Computed values

According to r2SCAN, Ag-for-Si substitution at the (110) twin interface in MnP-type NiSi (most stable site, solute coverage of 1 atom per 0.68 nm²) has a closest Ag-Si separation at the solute atom of 2.48 Å, a closest Ag-Ni separation at the solute atom of 2.51 Å, a Bader charge of the silver solute of -0.14 e and a silver solute atomic volume from Voronoi analysis of 13.4 Å^3.